Simulation summary

formula & system & method & remark & relative energy with respect to the ferroelectric Pca2_1 phase [meV per formula unit] \\
\hline
Hf$_{0.5}$Zr$_{0.5}$O$_{2}$ (Pbcn, SG 60) with titanium at 25% of cation sites & zero external stress, random alloy modelled by one Hf$_{12}$Zr$_{12}$Ti$_{8}$O$_{64}$ SQS & DFT-PBEsol & not checked against measurements & 5.6 \\
monoclinic (P21/c) Hf0.5Zr0.5O2 with La on 6.25% of the cation sites and Ta on 6.25% of the cation sites & stress-free, one quasi-random Hf14Zr14La2Ta2O64 cell & DFT-r2SCAN & not checked against measurements & -36.9 \\